Calculated properties

[r²SCAN] interstitial C near the interface of SiO₂ on the polar faces of 4H-SiC, 0.9 Å into the amorphous SiO2 from interface 2, the C face, (000-1), of 4H-SiC against SiO2, bonded to 2 O + 1 Si at charge +1, bonded to 2 O + 2 Si at charge -2, Fermi level at the VBM of 4H-SiC, against graphite (remark: one site in one model; includes a wider rearrangement of the stack; the defect moves or rebonds away from this site; its depth differs with its charge; not checked against measurements): formation energy (q = -1) = 5.16 eV
[LDA on r2SCAN+rVV10 geometries] short-circuited Pd(111)/wurtzite Al₀.₆₇Sc₀.₃₃N(0001)/Pd(111) capacitor, 8 cation monolayers, chemically ordered with zigzag rows of the minor cation, single-domain state, abrupt contacts to fcc Pd strained onto the film (remark: the same calculation in r2SCAN+rVV10 missed its lab check; includes any change in the interface's bonding): ΔΦB for electrons (P away from electrode − P toward electrode) = 0.25 eV
[r2SCAN+rVV10] Cu2O(100) with 5.6 bridging OH per nm² (a model of copper's native oxide), reaction O-H* + MoCl5 → O-MoCl4* + HCl at a full inhibitor layer of acetylacetone (enol) (bound by Hacac + OH* → C5H7O2* + H2O; 2.8 per nm²), less one molecule per cell,, 1.43 nm² cell (remark: not checked against measurements): reaction energy from the separated reactants to the separated products = -1.97 eV
[r2SCAN on r2SCAN+rVV10 geometries] 5-cation-layer CeO₂(111) slab (fluorite, Fm-3m) in vacuum, H₂O adsorbed on both faces, 7 per 51 Å² on each (remark: the same calculation in r2SCAN+rVV10 missed its lab check): surface energy σ (mean of both faces, relative to the crystal and free H2O at 0 K) = -0.70 J/m², adsorption energy per H₂O relative to the bare film (negative if favorable) = -0.701 eV
[LAK on r2SCAN geometries] amorphous InGaZnO4, H atom (of a hydroxyl; nearest O at 0.987 and 1.77 Å; its O has Ga at 1.89 Å (which has 4 O), In at 2.25 Å (6 O)) at interstitial H (charge -1; as a hydroxyl; nearest metals Ga at 2.5 Å, Ga at 2.7 Å, In at 2.8 Å, Ga at 3.2 Å and Zn at 3.2 Å) (remark: such values missed their lab check, which had only other elements; a learned potential made the glass; it may ionize in a larger cell; metals trap two of the electrons, and in HSE06 such forms are almost never as stable as charge +1; includes a lasting rearrangement of the glass): ²H quadrupole coupling constant C_Q = 0.227 MHz, electric field gradient asymmetry parameter = 0.06
[r²SCAN] Ru adatom on Ru/Si-terminated Pnma Ru2Si(010), without surface reconstruction (remark: not checked against measurements; its lowest form is Ru on Si's site plus Si adatom; may include the magnetism of the slab's underside; uses lower magnetic states in which it wasn't relaxed; this ideal face wouldn't be stable in equilibrium): harmonic TST attempt frequency for the hop across [100] = 27 THz, imaginary frequency at the top of the migration barrier across [100], given as a positive number = 2.4 THz
[ωB97M(2)//PBE0-D3(BJ)] gas-phase reaction Mo(OMe)6 + NH3 → Mo(NH2)(OMe)5 + MeOH (remark: not checked against measurements): ΔH_rxn at 298 K = 49.6 kJ/mol
[r2SCAN+rVV10] amorphous SiO₂ surface carrying 4.1 × 10¹⁴ OH/cm², band of the Si-O stretch of OH bonded to Si (mixed with the motion of the slab's own bonds; the higher in wavenumber of 2 such; 2 modes per cell) at the reacting site after the step O-H* + SiMe3(NMe2) → O-SiMe2(NMe2)* + CH4, lateral cell size 1.5 nm² (remark: not checked against measurements; one small patch, and a learned potential made the glass; noisy force constants; the product may have lower forms): infrared band strength per cell for out-of-plane polarisation = 130 km/mol
[HSE06 on r2SCAN geometries] amorphous In-Ga-Zn oxide (In:Ga:Zn = 1:1:2), Zn atom (bonded to 3 O; 2.95 Å from the defect) at interstitial H (charge +1; as a hydroxyl; nearest metals Zn at 2.4 Å, Zn at 2.6 Å, Zn at 2.9 Å, In at 2.9 Å and In at 3.4 Å) (remark: such values missed their lab check; a learned potential made the glass): C_Q (e²qQ/h) of ⁶⁷Zn = 52.8 MHz
[rev-vdW-DF2//r2SCAN+rVV10] wurtzite-type ZnO(101̄0), clean surface, reaction Zn* + 2 HCl(g) + pyridine(g) → Zn vacancy holding 2 H + ZnCl2(py)(g) (py = pyridine) at a top Zn atom (originally bonded to 3 O), lateral cell area of 1.34 nm² (remark: not checked against measurements): ΔE_rxn per atom removed (overall reaction) = -2.27 eV
[r²SCAN] InN, boron substitutional on indium (remark: this charge state isn't settled): Q_Bader(B), q = +4 = 2.26 e, Q_Bader(B), q = +1 = 2.22 e
[transition-state theory on rev-vdW-DF2//r2SCAN+rVV10] bare W(110), reaction Hf(NMe2)4 → C8H23HfN4* + H* (by C-H scission; Hf(NMe2)4 = tetrakis(dimethylamido)hafnium) at a full inhibitor layer of butanal (bound by butanal → C4H7O* + ½ H2; 4.0 per nm²), 1.48 nm² cell, gas at 10 Pa (remark: not checked against measurements; an unconfirmed saddle; with estimated vibrations): Arrhenius activation energy of the reaction from the adsorbed state at 250 °C = 1.23 eV, base-10 logarithm of the unimolecular rate constant from the adsorbed state in s⁻¹ at 250 °C = -3.3, log10 of the reactive uptake coefficient at 250 °C = -18.0
[LDA] wurtzite GaN with Ca on 12.5% of the cation sites and Si on 12.5% of the cation sites, stress-free, one quasi-random Ga36Ca6Si6N48 cell, single domain (remark: not checked against measurements): C11 = 300 GPa, C12 = 132 GPa, C13 = 107 GPa, C33 = 323 GPa, C44 = 79 GPa
[ωB97X-D3(BJ)] gaseous Nb(SH)⁻, quartet, anion of: (sulfanyl)niobium (remark: a ground state's spin is unsure): ZPE correction = 0.216 eV
[r2SCAN+rVV10] coherent epitaxial Rh film on V(110), 3 ML thick (remark: the slab's magnetism may be an artefact): workfunction = 5.25 eV, shortest bond from the contact layer to a substrate V atom = 2.52 Å, atoms-in-molecules (AIM) charge per atom of the first layer = -0.43 e, magnitude of the Hirshfeld spin moment per top-layer atom = 0.79 μ_B, d-band center of the top layer relative to the Fermi level = -1.96 eV
[LAK on r2SCAN geometries] amorphous 4:1:1 indium-gallium-zinc oxide, Ga atom (bonded to 5 O at 1.93 to 2.00 Å), quenched structure 1, no defects (remark: such values missed their lab check; a learned potential made the glass): ⁷¹Ga QCC (C_Q) = 26.6 MHz